First-principles data

PBEsol gives Li3Te4TaO12 (space group P1, No. 1) a conduction-band effective mass of 1.50 mₑ.

PBEsol predicts that a freestanding sheet of MoSeTe (remark: doubtful) has an electron affinity χ of 4.2 eV.